{"compound": "the Mo adatom on Mo/Si-terminated C11b MoSi2(103)", "system": "ideal cut", "method": "PBEsol", "remark": "not checked against measurements; its lowest form is Mo on Si's site plus Si adatom; this ideal face wouldn't be stable in equilibrium; may not be converged with the cell's size", "effective formation energy with chemical potentials set by the stoichiometric bulk crystal at 300 °C [eV]": 2.27}